formula; system; method; remark; lower-bound log₁₀ uptake-rate ratio, TiN(100)/SiO2, at 400 °C; log10(r_TiN(100)/r_SiO2) upper bound (400 °C)
uncovered TiN(100) compared with amorphous SiO2 having an OH density of 4.1 nm⁻²; "initial uptake of MoCl5 after the inhibitor pyridine (100 Pa; a full layer wherever it stays), at 10 Pa precursor"; transition-state theory on rev-vdW-DF2//r²SCAN+rVV10 (no better than guessing on published processes); "this method missed its lab check on sticking probabilities; first steps on ideal surfaces, not a film's selectivity; one patch of a glass that a learned potential made; the limits are for a further step that takes 1 s or no time; the slab has a lower form; this approach missed its lab check on selectivity; uptake on SiO2 may be too low; uptake on TiN(100) may be too high"; -3.1; 2.5